Formula & System & Functional & Result \\
\hline
third transition state in the aqueous cleavage of the Si-O bond of SiF3-OHf(OH)3 (a cluster model of a silicate of Hf) by water & 3 further explicit waters, in pure water, associative path; at this point: Si-O forms & ωB97M-V/SMD//B3LYP-D4 & Wiberg index of the scissile Si–O bond to the leaving group 0.53; IAO partial charge of the central Si 2.01 e; IAO charge q(O) of the leaving atom -0.83 e; forming-bond Si–O Wiberg index 0.05 \\
third transition state in the aqueous cleavage of the Si-O bond of Si(OH)3-OH by HF & 6 further explicit waters, etchant at 1 mol/L, associative path; at this point: Si-O breaks & ωB97M-V/SMD//B3LYP-D4 & Wiberg index of the scissile Si–O bond to the leaving group 0.26; IAO partial charge of the central Si 1.94 e; IAO charge q(O) of the leaving atom -0.75 e \\
the first transition state in the aqueous cleavage of the Si-O bond of Si(OSiH3)3-OSiH3 (a cluster model of SiO2) by water (helped by NH3) & 3 further explicit waters, etchant at 1 mol/L, associative path; at this point: Si-O forms and H transfer & ωB97M-V/SMD//B3LYP-D4 & Wiberg index of the scissile Si–O bond to the leaving group 0.72; IAO partial charge of the central Si 1.88 e; IAO charge q(O) of the leaving atom -1.00 e; forming-bond Si–O Wiberg index 0.24 \\
Si(OH)₂F-OSi(OH)₃ cluster model of SiO₂ at the second transition state of silicon–oxygen bond scission by HF₂⁻ in aqueous medium & no further explicit waters, etchant at 1 mol/L, associative path; at this point: Si-O breaks and H transfer & ωB97M-V/SMD//B3LYP-D4 & Wiberg index of the scissile Si–O bond to the leaving group 0.25; IAO partial charge of the central Si 1.99 e; IAO charge q(O) of the leaving atom -0.95 e \\
TS2 for Si-O bond cleavage in Si(CH₃)(OH)₂-OSiH₃ by H₃PO₄ in water, a cluster model of a low-k organosilicate & 1 further explicit water, etchant at 1 mol/L, associative path; at this point: Si-O breaks & ωB97M-V/SMD//B3LYP-D4 & Wiberg index of the scissile Si–O bond to the leaving group 0.20; IAO partial charge of the central Si 1.80 e; IAO charge q(O) of the leaving atom -0.87 e \\
third transition state along the aqueous fluorine anion (F⁻) etching pathway of SiO₂, modeled as Si-O bond cleavage in the Si(OSiH₃)F₂-OSiH₃ cluster & 4 further explicit waters, etchant at 1 mol/L, associative path; at this point: 3 H transfers & ωB97M-V/SMD//B3LYP-D4 & Wiberg index of the scissile Si–O bond to the leaving group 0.49; IAO partial charge of the central Si 1.91 e; IAO charge q(O) of the leaving atom -0.99 e \\
the second transition state in the aqueous cleavage of the Si-O bond of Si(OH)2F-OSiH3 (a cluster model of SiO2) by F⁻ & 2 further explicit waters, etchant at 1 mol/L, associative path; at this point: Si-O breaks & ωB97M-V/SMD//B3LYP-D4 & Wiberg index of the scissile Si–O bond to the leaving group 0.14; IAO partial charge of the central Si 2.02 e; IAO charge q(O) of the leaving atom -1.05 e \\
SiF₃-OSi(OH)₃ cluster model of SiO₂ at the second transition state of silicon–oxygen bond scission by OH⁻ in aqueous medium & no further explicit waters, etchant at 1 mol/L, associative path; at this point: Si-O breaks and H transfer & ωB97M-V/SMD//B3LYP-D4 & Wiberg index of the scissile Si–O bond to the leaving group 0.12; IAO partial charge of the central Si 2.09 e; IAO charge q(O) of the leaving atom -1.12 e \\
the second transition state in the aqueous cleavage of the Si-O bond of Si(CH2CH2CF3)(CH3)2-OSiH3 (a cluster model of a silylated oxide or low-k film) by F⁻ & 3 further explicit waters, etchant at 1 mol/L, associative path; at this point: Si-O breaks & ωB97M-V/SMD//B3LYP-D4 & Wiberg index of the scissile Si–O bond to the leaving group 0.21; IAO partial charge of the central Si 1.58 e; IAO charge q(O) of the leaving atom -1.02 e \\
fourth transition state in the aqueous cleavage of the Si-O bond of Si(C(CH3)3)(OH)2-OSiH3 (a cluster model of a low-k film or a silane's monolayer) by H3PO4 & 3 further explicit waters, etchant at 1 mol/L, associative path; at this point: Si-O breaks & ωB97M-V/SMD//B3LYP-D4 & Wiberg index of the scissile Si–O bond to the leaving group 0.22; IAO partial charge of the central Si 1.77 e; IAO charge q(O) of the leaving atom -0.85 e \\
second transition state in the aqueous cleavage of the Si-O bond of Si(OH)3-OPO(OH)2 (a cluster model of phosphosilicate glass) by OH⁻ with N(CH3)4⁺ & 3 further explicit waters, etchant at 1 mol/L, its parts already together, associative path; at this point: Si-O breaks & ωB97M-V/SMD//B3LYP-D4 & Wiberg index of the scissile Si–O bond to the leaving group 0.25; IAO partial charge of the central Si 1.88 e; IAO charge q(O) of the leaving atom -1.05 e \\
the fourth transition state in the aqueous cleavage of the Si-O bond of Si(NH2)3-OSiH3 (a cluster model of silicon oxynitride) by H2F3⁻ & 3 further explicit waters, etchant at 1 mol/L, associative path; at this point: Si-O breaks and H transfer & ωB97M-V/SMD//B3LYP-D4 & Wiberg index of the scissile Si–O bond to the leaving group 0.15; IAO partial charge of the central Si 1.80 e; IAO charge q(O) of the leaving atom -0.91 e \\
first transition state in the aqueous cleavage of the Si-O bond of SiF3-OAl(OH)2(H2O) (a cluster model of a silicate of Al) by H3PO4 & 3 further explicit waters, etchant at 1 mol/L, associative path; at this point: Si-O forms and H transfer & ωB97M-V/SMD//B3LYP-D4 & Wiberg index of the scissile Si–O bond to the leaving group 0.90; IAO partial charge of the central Si 2.04 e; IAO charge q(O) of the leaving atom -1.05 e; forming-bond Si–O Wiberg index 0.20 \\